Compound  Space group  Functional  Remark  Result
Y5BiTe5  C2/m  r²SCAN+rVV10  -  average volume of yttrium atoms by Bader partitioning 16.9 Å3; average volume of bismuth atoms by Bader partitioning 43.1 Å3; average volume of tellurium atoms by Bader partitioning 44.1 Å3
Cs2TiSe3  C2/m  r²SCAN+rVV10  -  electron effective mass along [010] 1.7 m0
Y2Zn2In  Cmmm  r2SCAN  -  Y 4d electron count per atom (filled states) 2.4; occupied Y 4d band center relative to the Fermi level -1.80 eV; Zn 3d electron count per atom (filled states) 9.9; occupied Zn 3d band center relative to the Fermi level -7.35 eV; In 5s electron count per atom (filled states) 1.2; occupied In 5s band center relative to the Fermi level -5.69 eV
Ti6InBi  Pm-3  r2SCAN  -  ΔEf -0.19 eV atom⁻¹
Mg8Pt2Zn  Immm  r2SCAN  -  electronic density of states at the Fermi level N(EF) 0.34 per eV per atom
La2BiCuSe5  Cmc2_1  r²SCAN+rVV10  -  calculated minimum vertical gap between the valence and conduction bands 0.74 eV; calculated band gap in the presence of spin-orbit coupling 0.21 eV
ScAu5  P-62m  r2SCAN  -  real part of the dielectric constant at a wavelength of 633 nm 0.59; optical dielectric constant (imaginary part, 633 nm) 14
Ti2Fe2Ir2InGa  P-4m2  r2SCAN  -  average spin moment per Fe atom including induced moments 2.26 μ_B
ScZrRuCu  P4mm  r2SCAN  -  bulk resistivity times mean free path along the axis where the product is largest 11.2 ×10⁻¹⁶ Ω m²
Na3DyCl6  P21/c  HSE06  4f levels left out  calculated minimum vertical gap between the valence and conduction bands 6.76 eV
YAg(CO3)2  C2/c  r2SCAN  -  me* 0.84 m0
Na2MnPuS4  P2/m  r2SCAN  -  mean energy of the filled sulfur 3p states measured from the valence band edge -2.56 eV